Computed values

According to DFT (r2SCAN), orthorhombic La₃Zn₂Al₃ (Cmcm) has a mean Bader basin volume (La) of 25.6 Å³, a mean Bader basin volume (Zn) of 23.9 Å³ and a mean Bader basin volume (Al) of 24.2 Å³.